DFT results

(100) face of β-ZrF4, reaction Zr(NMe2)* + 3 F* → Zr vacancy + ZrF3(NMe2)(g) at a top Zr atom (originally bonded to 6 F), 1.54 nm² cell / HSE06-D3(BJ)//r2SCAN+rVV10 (remark: not checked against measurements) / desorption energy of the etch product 3.60 eV
amorphous In-Ga-Zn-O (In:Ga:Zn = 3:1:2), O atom (bonded to 1 In and 3 Zn; 3.24 Å from the defect) at interstitial H (charge +1; as a hydroxyl; nearest metals Zn at 2.5 Å, In at 2.7 Å, Ga at 2.8 Å, Ga at 3.0 Å and In at 3.1 Å) / LAK on r2SCAN geometries (remark: such values missed their lab check; a learned potential made the glass; the structure isn't a minimum in HSE06) / quadrupole coupling C_Q of ¹⁷O 1.85 MHz
slab model of the orthorhombic Pca21 HfO2 (011) surface (free-standing, 8 cation layers), polar axis c, with 3 HCl taken up on each face per 37 Å² cell / r2SCAN+rVV10 (remark: the same calculation in HSE06 missed its lab check; it may have no barrier to the lower form; sensitive to the arrangement of H; only metastable; the k-mesh can miss a band edge) / ionisation energy (from the bulk band edge, polarization's positive face) 7.90 eV / ionisation energy (from the bulk band edge, polarization's negative face) 8.48 eV
interstitial H near the interface of nitrided SiO2 on 4H-SiC(11-20), 6.8 Å into the 4H-SiC from interface 2, bonded to 1 C at charge +1, bonded to 4 Si at charge -1 / HSE06 hybrid DFT (remark: one site in one model; shallow levels aren't counted) / stable charge with the Fermi level at the VBM of 4H-SiC 1 e / stable charge with the Fermi level at the CBM of 4H-SiC -1 e
the gas-phase dissociative ionization e⁻ + TeH(OEt) → TeH⁺ + OEt + 2 e⁻ / CCSD(T)//ωB97X-D3(BJ) (remark: not checked against measurements; a structure keeps a stray imaginary mode) / thermochemical threshold energy at 0 K 11.09 eV
H interstitial in amorphous In-Ga-Zn-O (In:Ga:Zn = 2:1:1), 171-atom sample no. 3, Fermi level at the conduction band minimum, against ½H2 / DD-PBE0 (remark: a learned potential made the glass; not checked against measurements) / formation energy at the most stable site (charge +1) -1.02 eV / formation energy at the most stable site (charge -1, counting only the hydride at -1) 0.44 eV / formation energy at the most stable site (charge -1, as a hydroxyl beside two trapped electrons) 0.06 eV
isolated neutral He–Kr atom pair, lowest electronic state found, positive if the Kr end is positive / scalar-relativistic r2SCAN / dipole moment (0.7 Å apart) 2.59 D / dipole moment (0.8 Å apart) 1.25 D / dipole moment (0.9 Å apart) -0.55 D / dipole moment (1 Å apart) -3.68 D / dipole moment (1.1 Å apart) -2.69 D / dipole moment (1.2 Å apart) -2.04 D
initially clean amorphous InGaZnO4 with 3.4 O atoms per nm² each replaced by 2 Cl, removal of one surface atom as GaCl3(g), 1.16 nm² cell / HSE06//r2SCAN+rVV10 (remark: not checked against measurements; a rebuilt layer, which a real surface needn't reach; an upper bound; one patch of a glass that a learned potential made) / removal energy (at the easiest site found, with any ligands taken from the surface) 2.36 eV
β-Si3N4, Si vacancy, charge -4, no free-carrier scattering, 1e20 defects/cm³, averaged over directions / PBEsol (partly with r2SCAN force constants) + T-matrix and Boltzmann transport (remark: the same calculation in r2SCAN missed its lab check on dopants that give free carriers; the defect's scattering is probably a little low; this method makes the pure crystal's conductivity far too high; a lower structure may have been missed; this charge state may not be the stable one) / lattice thermal conductivity at 300 K (free paths limited by boundaries to 20 nm) 14.2 W/(m K) / lattice thermal conductivity at 300 K (free paths limited by boundaries to 100 nm) 24.6 W/(m K) / lattice thermal conductivity at 300 K (free paths limited by boundaries to 1000 nm) 42.2 W/(m K)
initially clean RuAl(110) after adsorption of 4.0 I atoms per nm², reaction 1/2 I2(g) → I(surface), 1.00 nm² cell / rev-vdW-DF2//r2SCAN+rVV10 (remark: r2SCAN+rVV10 missed its lab check; r2SCAN+rVV10's magnetism here may be an artefact) / mean reaction energy (from zero up to this coverage) -2.16 eV / mean reaction energy (from 1.0 per nm² up to this coverage) -2.16 eV
initially bare InP(110), after adsorbing 16.3 F per nm², removal of one surface atom as InF3(g), 1.47 nm² cell / rev-vdW-DF2//r2SCAN+rVV10 (remark: not checked against measurements; a rebuilt layer, which a real surface needn't reach; an upper bound) / removal energy (at the easiest site found, with any ligands taken from the surface) 3.05 eV
a-InGaO (In:Ga = 1:5), Ga atom (bonded to 4 O; 3.93 Å from the defect) at interstitial H (charge -1; as a hydroxyl; nearest metals Ga at 2.6 Å, Ga at 2.6 Å, Ga at 2.7 Å, Ga at 2.8 Å and Ga at 2.8 Å) / HSE06 on r2SCAN geometries (remark: such values missed their lab check; a learned potential made the glass; metals trap two of the electrons, and in HSE06 such forms are almost never as stable as charge +1; includes a lasting rearrangement of the glass) / quadrupole coupling C_Q of ⁷¹Ga -16.0 MHz